Relaxed structures from a DFT study of cleavage through a sheet of Cu on Co sites in the (111) plane of CoSi2 (Fm-3m); fluorite-type structure, 2.05 Cu per nm² or 1 per 4 primitive cells of the plane, neutral cell, cut between atomic planes 1.53 Å apart, with Si outermost on both sides

They can include metastable forms, forms that only their symmetry keeps from distorting, and reference structures, such as a clean host or a free molecule. Many lattices were held, and may come from another functional. Learned potentials proposed many of the starting structures, and made any amorphous part.

A slab (15 Co, 1 Cu and 32 Si atoms), relaxed in r2SCAN with the first 16 atoms held:
48
Lattice="7.5133 0 0 3.7567 6.5068 0 0 0 23.2" pbc="T T F"
Co 3.757 2.168 10.084
Co 7.514 2.168 10.084
Co 5.636 5.422 10.084
Co 9.392 5.422 10.084
Si 1.879 3.253 10.851
Si 5.636 3.253 10.851
Si 3.757 6.506 10.851
Si 7.514 6.506 10.851
Si 3.757 2.168 12.385
Si 7.514 2.168 12.385
Si 5.636 5.422 12.385
Si 9.392 5.422 12.385
Co 1.879 3.253 13.151
Co 5.636 3.253 13.151
Co 3.757 6.506 13.151
Co 7.514 6.506 13.151
Si 1.878 3.253 6.385
Si 5.637 3.253 6.385
Si 3.757 6.506 6.384
Si 7.514 6.505 6.385
Co 1.879 1.084 7.029
Co 5.635 1.084 7.029
Co 3.757 4.337 7.029
Co 7.514 4.337 7.037
Si 3.757 2.168 7.792
Si 7.514 2.168 7.787
Si 5.636 5.422 7.787
Si 9.392 5.422 7.787
Si 1.879 1.084 9.329
Si 5.636 1.084 9.329
Si 3.757 4.337 9.329
Si 7.514 4.337 9.337
Si 1.882 1.085 13.905
Si 5.633 1.085 13.905
Si 3.757 4.334 13.905
Si 7.514 4.337 13.874
Si 3.757 0.036 15.435
Si 1.911 3.234 15.435
Si 5.603 3.234 15.435
Si 3.757 6.506 15.419
Co 1.884 1.087 16.214
Co 5.63 1.087 16.214
Co 3.757 4.331 16.214
Cu 7.514 4.337 16.366
Si 7.514 2.057 16.923
Si 3.757 2.168 16.861
Si 5.539 5.477 16.923
Si 9.489 5.477 16.923

A periodic cell of the crystal with a sheet of the guest (Co15CuSi32), relaxed in r2SCAN with its height free:
{"group": "R-3m", "cell": {"a": 7.513, "c": 36.873}, "sites": [["Co", "3b", 0, 0, 0.5], ["Co", "6c", 0, 0, 0.2499], ["Co", "9d", 0, 0.5, 0.5], ["Co", "9e", 0, 0.5, 0], ["Co", "18h", 0.0006, 0.5003, 0.7499], ["Cu", "3a", 0, 0, 0], ["Si", "6c", 0, 0, 0.0646], ["Si", "6c", 0, 0, 0.1872], ["Si", "6c", 0, 0, 0.312], ["Si", "6c", 0, 0, 0.4376], ["Si", "18h", 0.0002, 0.5001, 0.1874], ["Si", "18h", 0.0008, 0.5004, 0.4378], ["Si", "18h", 0.0008, 0.5004, 0.937], ["Si", "18h", 0.0101, 0.5051, 0.3118]]}
